DFT results

Q: What does transition-state theory on ωB97M-V//r²SCAN+rVV10 give for tetrakis(dimethylamido)hafnium adsorbed on a full inhibitor layer of trimethoxy(phenyl)silane (bound by SiPh(OMe)3 + H* → SiC8H11O2* + CH4O; 2.1 per nm²) on amorphous SiO2 with 4.1×10¹⁴ OH/cm² (1.45 nm² supercell, gas pressure 10 Pa) (remark: not checked against measurements; one patch of a glass that a learned potential made; the slab has a lower form; with estimated vibrations)?
A: The log10 of the equilibrium fractional coverage of the molecular (non-dissociated) precursor state at 250 °C, ignoring its reactions is -7.1.